Calculated properties

| Compound | System | Functional | Remark | Result |
|---|---|---|---|---|
| initially bare cubic TaN(100), then modified (added Cl: 5.2 per nm²) | recoil ejection of Cl from the surface, one trajectory with 4.47 eV imparted along the outward normal to the topmost atom, Cl, held to the surface by 1 Cl-Ta bond, 0.77 nm² surface cell at 0 K | r²SCAN molecular dynamics | - | kinetic energy of the Cl along the normal (at 10.61 fs) 3.62 eV; kinetic energy of the Cl along the normal (at 23.85 fs) 2.38 eV; kinetic energy of the Cl along the normal (at 40.07 fs) 1.51 eV; kinetic energy of the Cl along the normal (at 59.72 fs) 1.02 eV; kinetic energy of the Cl along the normal (at 82.17 fs) 0.79 eV |
| initially bare amorphous HfO2, then modified (O replaced by 2 Cl: 0.8 per nm²) | recoil ejection of Cl from the surface, kick along the outward normal to the Cl atom, which has 2 Cl-Hf bonds to the surface and lies 0.44 Å below the highest atom, 1.19 nm² cell at 0 K, one trajectory after a recoil of 7.342 eV | r²SCAN molecular dynamics | the fragment may still share charge with the slab where its flight was stopped; a learned potential made the glass | kinetic energy of the Cl along the normal (at 8.53 fs) 6.69 eV; kinetic energy of the Cl along the normal (at 17.82 fs) 5.54 eV; kinetic energy of the Cl along the normal (at 26.27 fs) 4.64 eV; kinetic energy of the Cl along the normal (at 37.38 fs) 3.75 eV; kinetic energy of the Cl along the normal (at 49.59 fs) 3.07 eV; kinetic energy of the Cl along the normal (at 62.9 fs) 2.55 eV |
| bare p(2×2) buckled-dimer (100) surface of germanium modified by adding 3.1 chlorine atoms per square nanometer | recoil ejection of Cl from the surface, one trajectory with 4.041 eV imparted along the outward normal to the topmost atom, Cl, held to the surface by 1 Cl-Ge bond, 1.28 nm² surface cell at 0 K | r²SCAN molecular dynamics | - | kinetic energy of the Cl along the normal (at 13.14 fs) 3.05 eV; kinetic energy of the Cl along the normal (at 25 fs) 2.10 eV; kinetic energy of the Cl along the normal (at 42.73 fs) 1.22 eV; kinetic energy of the Cl along the normal (at 65.66 fs) 0.73 eV; kinetic energy of the Cl along the normal (at 92.35 fs) 0.52 eV |